PBEsol+SOC run on AlIrMnNb (F-43m, no. 216), (110) surface plane, thickness t = 4.3 Å finished: work function = 4.51 eV
MS1 run on LaFeCN (P4/nmm), (100) surface, 9.0 Å film finished: work function = 2.79 eV